{"compound": "Ga4Se3S", "space_group": "Pmc2_1", "method": "HISS", "calculated widest DOS gap near the Fermi level E_F [eV]": 2.253, "calculated gap between the highest occupied and lowest unoccupied levels [eV]": 2.253}
{"compound": "Ti2AlC MAX phase", "space_group": "P6_3/mmc", "system": "Cr_Al, on 1 of 8 sublattice sites", "method": "DFT-r2SCAN", "near-Fermi-level density of states (DOS, window half-width ≈ 0.4 eV) [states/eV per atom]": 0.451, "spin polarization ratio near the Fermi energy [%]": 3.37, "total spin moment m_s of the cell [Bohr magnetons]": 3.787, "largest single-site spin moment (m_max) [Bohr magnetons]": 3.681}